Simulation summary

Zr4S2Se3Te3 (space group P3m1) / PBE+D3(BJ) / energy of formation: -1.11 eV per atom